With r2SCAN, we obtain for Y2ZnInAl in P21/m a product of resistivity and electron mean free path along the least favourable axis of 38.0 ×10⁻¹⁶ Ω m² and a spin polarization P of the electric current of 24 %.
With r2SCAN, we obtain for La₅CaN₆ in C2/m a product of resistivity and electron mean free path along the least favourable axis of 626 ×10⁻¹⁶ Ω m².